Calculated properties

rVV10 run on hexagonal PrNi5 (P6/mmm) finished: energy of formation = -0.27 eV per atom [measured: formation enthalpy = -161 kJ/mol (298 K, uses interpolated dissolution enthalpy for Pr, aluminium solution calorimetry)]
B3LYP run on rhombohedral boron subphosphide (B6P) (R-3m) finished: theoretical band gap = 3.72 eV [measured: band gap = 3.3 eV (boron carbide type, 300 K, indirect, E perpendicular to c, optical absorption)]